Computed values

Q: What does r²SCAN give for SrRuAgP (strontium ruthenium silver phosphide) (P4/nmm, no. 129)?
A: The average DOS within approximately ±0.4 eV of the Fermi level is 0.381 states/eV per atom.

Q: What does TM give for a neutral N interstitial in La8RhGe5 (lanthanum rhodium germanide) (I-4, no. 82) (28-atom cell)?
A: The average DOS within approximately ±0.4 eV of the Fermi level is 0.559 states/eV per atom.

Q: What does HSE06 give for a neutral Lu-site vacancy in Cs2Lu2Bi2S (cesium lutetium bismuth sulfide) (I4/mmm, no. 139) (35-atom cell)?
A: The average DOS within approximately ±0.4 eV of the Fermi level is 0.267 states/eV per atom.

Task: estimate the r²SCAN result for SrMg4Pd2 (P42/mnm).
Answer: average DOS within approximately ±0.4 eV of the Fermi level 0.399 states/eV per atom

Q: What does HSE06 give for neutral Zn on the Ti site (next to 4 Ga and 8 Ti) in Ti-Zn-Ga compound Ti6ZnGa (P4/mmm, no. 123) (32-atom cell)?
A: The average DOS within approximately ±0.4 eV of the Fermi level is 0.740 states/eV per atom.

Task: estimate the HSEsol result for substitutional Zn on the Al site (11-fold site) in ε-Fe5Al8 (1 in 16).
Answer: average DOS within approximately ±0.4 eV of the Fermi level 0.305 states/eV per atom, electron spin polarization in an energy window around E_F -18.22 %, net spin magnetic moment per cell 21.15 μ_B and largest atomic spin magnetic moment 2.750 μ_B

Task: estimate the PBEsol result for a neutral Ni-on-Pt antisite in Rh2PtNiAl4 (R-3m) (32-atom cell).
Answer: average DOS within approximately ±0.4 eV of the Fermi level 0.509 states/eV per atom

Task: estimate the r²SCAN result for substitutional S on the As site (8-fold site) in KCd4As3 (potassium cadmium arsenide) (R-3m, no. 166) (1 in 12).
Answer: average DOS within approximately ±0.4 eV of the Fermi level 0.111 states/eV per atom

Q: What does HSE06 give for Zr4PtIn3 (P4/mmm)?
A: The average DOS within approximately ±0.4 eV of the Fermi level is 0.559 states/eV per atom.

Task: estimate the r2SCAN+SOC result for substitutional Ge on the Si site in Y2RuFeSi2 (yttrium ruthenium iron silicide) (P-4m2, no. 115) (1 in 8).
Answer: average DOS within approximately ±0.4 eV of the Fermi level 0.702 states/eV per atom

Task: estimate the EV93 result for a neutral B-site vacancy in YPdBC (P4/nmm, no. 129) (32-atom cell).
Answer: average DOS within approximately ±0.4 eV of the Fermi level 0.203 states/eV per atom

Task: estimate the vdW-DF-cx result for Y2RuNi3P4 (yttrium ruthenium nickel phosphide) (P-4m2, no. 115).
Answer: average DOS within approximately ±0.4 eV of the Fermi level 0.438 states/eV per atom

Task: estimate the PBEsol+SOC result for D019 MoCo3 (P63/mmc).
Answer: average DOS within approximately ±0.4 eV of the Fermi level 0.966 states/eV per atom, largest atomic spin magnetic moment 0.366 μ_B and maximum on-site orbital magnetic moment (absolute value) 0.013 μ_B

Q: What does HSE06 give for a neutral As-site vacancy in HfTiAsP (P63mc, no. 186) (32-atom cell)?
A: The average DOS within approximately ±0.4 eV of the Fermi level is 0.327 states/eV per atom.

Q: What does r2SCAN+D3(BJ)+SOC give for Ga substituting for Al in La3Al2 (P4/mbm) (12.5% Ga)?
A: The average DOS within approximately ±0.4 eV of the Fermi level is 1.081 states/eV per atom.

Q: What does r2SCAN+D3(BJ) give for substitutional Sb on the Ge site (next to 2 C and 2 Ge) in Ge4SiC (I-4m2, no. 119) (1 in 20)?
A: The average DOS within approximately ±0.4 eV of the Fermi level is 0.121 states/eV per atom.